Calculated properties

- vacancy formed by removing one surface Si atom from Si-terminated C11b MoSi2(101), ideal cut, lowest-energy termination: RPBE + transition-state theory with r2SCAN vibrations (remark: the same calculation in r2SCAN missed its lab check on pure metals' adatoms; this ideal face wouldn't be stable in equilibrium) log10 of the defect diffusion coefficient in cm²/s at 300 °C perpendicular to [010] -12.8